## (100)-oriented Sc2Ru3Al surface (space group Cmmm), 10.8 Å thick film
hybrid DFT (HSE06) results
workfunction: 4.27 eV

## (100)-oriented CaMgAg5 surface (space group I-4m2), 10.6 Å thick film
MGGAC results
workfunction: 3.99 eV

## (10-10)-oriented MgZn2-type SmOs2 surface, 4.6 Å thick film
DFT-PBEsol results
workfunction: 2.90 eV

## TiBi2, (101)-oriented film, thickness ≈ 9 Å, Pb substituted for the outermost Bi
DFT-PBEsol results
workfunction: 3.98 eV